First-principles data

Compound; Space group; Case; Theory; Result
monoclinic Sc6In3PN2; No. 12; -; PBEsol; lowest optical phonon at the zone centre (negative if imaginary) 82.04 cm⁻¹
orthorhombic ScPdCu2Ni2; No. 44; -; PBEsol; bulk modulus 171 GPa
AlNbO4; I-4m2; +1% biaxial strain in the (001) plane; PET-OMat-S (machine-learned potential); "energy relative to the unstrained cell 2.301 meV/atom; mean in-plane stress, positive in tension 3.067 GPa"
tetragonal GeMg4SeTe4; No. 139; at 4 GPa; PET-OMAD-S (machine-learned potential); volume 23.2 Å³ per atom
rhombohedral ordered HgS0.4Se0.6; No. 160; -; r2SCAN+SOC; formation energy -0.26 eV per atom
trigonal ScGa2AlN4; No. 156; -4.5% isotropic strain within the (0001) plane; PBEsol; calculated band gap 2.26 eV
trigonal CrGa2S4; No. 164; -; PBEsol+DMFT; "largest lasting moment of a d shell in the paramagnet 3.865 μB; largest instantaneous moment of a d shell 3.992 μB"
CdGaAsO; R3m; -; PBEsol; volume 19.3 Å³ per atom
MgCdZnS3; Cm; -; LDA; electron effective mass 0.17 electron masses
Sn3Pb2Si3; Amm2; at 2 GPa; PBEsol; volume 28.9 Å³ per atom
tetragonal Na2TlNbO4; No. 121; -2% isotropic strain within the (001) plane; r2SCAN; volume 16.5 Å³ per atom
In2BNP2; Cm; -0.75% uniaxial strain along [001]; revTPSS; density of states within about 0.2 eV of the Fermi level 0.047 states/eV per atom